Computed values

PBEsol gives Ni_{Ir}^{0} in hexagonal IrNi5 in P-62m, no. 189 (36-site supercell) (remark: doubtful) a net spin moment of the cell of 23.68 μB.